According to PBEsol+DMFT, a (010)-oriented orthorhombic CoSe2 surface (11.4 Å thick) has a largest lasting moment of a d shell in the paramagnet of 0.331 μB, a largest instantaneous moment of a d shell of 1.445 μB and a mass enhancement of the quasiparticles of 1.507.

According to PBEsol+DMFT, a (100)-oriented CaFe2SiP surface (No. 107) (7.7 Å thick) has a largest lasting moment of a d shell in the paramagnet of 1.478 μB, a largest instantaneous moment of a d shell of 2.066 μB and a mass enhancement of the quasiparticles of 2.856.

At the PBEsol+DMFT level, a substitutional W impurity at the Nb site (W_Nb) in Nb2Cr3Fe (No. 166) (1 out of 8) shows a largest lasting moment of a d shell in the paramagnet of 0.810 μB and a largest instantaneous moment of a d shell of 2.018 μB.

At the PBEsol+DMFT level, a neutral Pt-site vacancy (V_Pt) in CoPtZn2 (No. 123) (supercell of 32 atoms) shows a largest lasting moment of a d shell in the paramagnet of 0.939 μB and a largest instantaneous moment of a d shell of 1.554 μB.

According to PBEsol+DMFT, a (10-10)-oriented Y2Fe3Al surface (No. 194) (4.5 Å thick) has a largest lasting moment of a d shell in the paramagnet of 2.406 μB and a largest instantaneous moment of a d shell of 2.631 μB.

According to PBEsol+DMFT, YNiZnSi2 (I-4m2) has a largest lasting moment of a d shell in the paramagnet of 0.026 μB, a largest instantaneous moment of a d shell of 0.955 μB and a mass enhancement of the quasiparticles of 1.080.

According to PBEsol+DMFT, Hf2Zr2VS10 (P3m1) has a largest lasting moment of a d shell in the paramagnet of 1.056 μB and a largest instantaneous moment of a d shell of 1.923 μB.

At the PBEsol+DMFT level, a neutral Mn-site vacancy (V_Mn) in MnAl2 (No. 70) (supercell of 24 atoms) shows a largest lasting moment of a d shell in the paramagnet of 1.727 μB and a largest instantaneous moment of a d shell of 2.532 μB.

At the PBEsol+DMFT level, D03 Fe3Ge shows a largest lasting moment of a d shell in the paramagnet of 2.350 μB and a largest instantaneous moment of a d shell of 2.607 μB.

At the PBEsol+DMFT level, a substitutional W impurity at the Sc site (W_Sc) in ScFe4Ga (No. 216) (1 out of 4) shows a largest lasting moment of a d shell in the paramagnet of 1.463 μB and a largest instantaneous moment of a d shell of 2.211 μB.

According to PBEsol+DMFT, Hf2Ti2P5 (No. 12) has a largest lasting moment of a d shell in the paramagnet of 0.029 μB, a largest instantaneous moment of a d shell of 1.555 μB and a mass enhancement of the quasiparticles of 1.075.

At the PBEsol+DMFT level, a (001)-oriented CoPd2 surface (No. 12) (5.9 Å thick) shows a largest lasting moment of a d shell in the paramagnet of 1.789 μB and a largest instantaneous moment of a d shell of 1.984 μB.

According to PBEsol+DMFT, VNi4Ga (P-1) has a largest lasting moment of a d shell in the paramagnet of 0.301 μB, a largest instantaneous moment of a d shell of 1.914 μB and a mass enhancement of the quasiparticles of 1.440.

According to PBEsol+DMFT, Fe3Al2Ge (No. 194) has a largest lasting moment of a d shell in the paramagnet of 1.218 μB and a largest instantaneous moment of a d shell of 2.025 μB.

According to PBEsol+DMFT, HfWNbC3 (P3m1) has a largest lasting moment of a d shell in the paramagnet of 0.078 μB and a largest instantaneous moment of a d shell of 1.651 μB.

According to PBEsol+DMFT, the (110) surface of Tl2RuCl2Br4 (C2/m) (5.7 Å film) has a largest lasting moment of a d shell in the paramagnet of 1.718 μB and a largest instantaneous moment of a d shell of 2.117 μB.

At the PBEsol+DMFT level, the (001) surface of ferberite (FeWO4) (No. 13) (4.9 Å thick) shows a largest lasting moment of a d shell in the paramagnet of 3.821 μB and a largest instantaneous moment of a d shell of 3.849 μB.

At the PBEsol+DMFT level, a (110) film of RhPt4 (about 9 Å thick ({210} on the underlying cubic axes), with Ni for the outermost Pt) shows a largest lasting moment of a d shell in the paramagnet of 0.584 μB, a largest instantaneous moment of a d shell of 1.293 μB and a mass enhancement of the quasiparticles of 1.498.

According to PBEsol+DMFT, V6FeIr (No. 200) has a largest lasting moment of a d shell in the paramagnet of 0.224 μB, a largest instantaneous moment of a d shell of 1.862 μB and a mass enhancement of the quasiparticles of 1.271.

At the PBEsol+DMFT level, Li2CrCl4 (No. 15) (remark: not the ground state) shows a largest lasting moment of a d shell in the paramagnet of 3.957 μB and a largest instantaneous moment of a d shell of 4.006 μB.

At the PBEsol+DMFT level, YMnPt6 (No. 123) shows a largest lasting moment of a d shell in the paramagnet of 4.019 μB and a largest instantaneous moment of a d shell of 4.115 μB.

At the PBEsol+DMFT level, FePt2Ni (P4/mmm) shows a largest lasting moment of a d shell in the paramagnet of 2.764 μB and a largest instantaneous moment of a d shell of 2.940 μB.

According to PBEsol+DMFT, a substitutional P impurity at the C site (P_C) in MgFe3C (No. 166) (1 out of 7) has a largest lasting moment of a d shell in the paramagnet of 1.106 μB and a largest instantaneous moment of a d shell of 1.984 μB.

At the PBEsol+DMFT level, FePt3 (No. 123) shows a largest lasting moment of a d shell in the paramagnet of 2.914 μB and a largest instantaneous moment of a d shell of 3.054 μB.